Calculated properties

formula; space group; case; functional; remark; result
melilite-type Na2LiBe2F7; -; element: F, site: F2; the Bethe-Salpeter equation for an X-ray absorption spectrum (on r²SCAN's bands); at one of F's 3 sites; F K-edge XANES first-peak cross section (BSE) 1.68 Mb
Cu2GaBS4; I-4; -; HSE; -; "a-axis lattice thermal conductivity at room temperature (BTE, HSE06) 5.83 W/m-K; κL along b at room temperature (BTE, HSE06) 5.83 W/m-K; lattice thermal conductivity along the c axis at room temperature (BTE, HSE06) 6.15 W/m-K; Λ50 at room temperature (phonon BTE, HSE06) 126.8 nm; average lattice thermal conductivity without isotope scattering at room temperature from the Boltzmann transport equation using HSE06 6.01 W/m-K; proportion of heat-carrying phonon scattering due to 4-phonon interactions at room temperature (Peierls-Boltzmann equation, HSE06 hybrid functional) 10.2 %"
ZrNbSi; I4/mmm; spin-orbit: if heavy; isotropic Eliashberg theory in r²SCAN; -; isotropic Migdal–Eliashberg critical temperature 0.0 K
(0001) VFe3Al2 surface; P-3m1; -; r²SCAN; -; E_surf 2.18 J/m²